HISS predicts that an N vacancy with added O near the interface of Si3N4 on the polar faces of GaN (1.4 Å into the amorphous Si3N4 from interface 2, the N face, (000-1), of GaN against Si3N4) (remark: one site in one model; not checked against measurements) has a passivation reaction energy E_r (products minus reactants) using O2 molecules as the reference, with the Fermi level halfway between the GaN band edges of -5.26 eV and a passivation reaction energy (negative if exothermic) from H2O, releasing H2 (Fermi level at mid-gap of GaN) of -2.50 eV.